Calculated properties

## wurtzite InN (P6₃mc), (112̄0) biaxial strain, ε = -1.5%
MACE-MPA-0 (machine-learned potential) results
E(ε) − E(0): 4.278 meV per atom
half-trace of the in-plane stress tensor (compression negative): -2.812 GPa

## tungsten molybdenum nitride W₂MoN₃ (P3m1), (0001) biaxial strain, ε = +2%
PBE results
volume: 12.2 Å^3/atom

## potassium manganese iron fluoride KMnFeF₆ (C2/c)
PBE+U results
largest atomic spin magnetic moment: 4.660 μ_B

## calcium lanthanum titanium oxide CaLaTi₂O₆ (Fm3̄m), pressurized to 6 GPa
PBE+U+SOC results
electronic DOS in a window of about ±0.2 eV centered on the Fermi energy: 0.286 states/eV per atom

## WTiS₃Se (P3m1)
PBE results
electronic DOS in a window of about ±0.2 eV centered on the Fermi energy: 0.278 states/eV per atom

## Hg₅Se₂Te₃ (I4̄m2)
PET-OMAD-S (machine-learned potential) results
remark: without LO-TO splitting
highest-frequency Γ mode without LO–TO splitting: 153 cm⁻¹

## titanium tin selenide TiSn₃Se₈ (C2/m), (100) biaxial strain, ε = -1%
r²SCAN+D3(BJ) results
lattice parameter a: 25.57 angstrom
cell parameter along the b axis: 3.725 angstrom
unit-cell parameter c: 6.521 angstrom
density: 5.714 g/cm^3
average nearest-neighbour interatomic distance: 2.647 angstrom
minimum distance from Sn to its nearest neighbors: 2.684 angstrom

## Ir-Rh compound IrRh (P4/mmm)
r2SCAN results
remark: doubtful
ΔE vs. Pmmm order: -0.917 meV per atom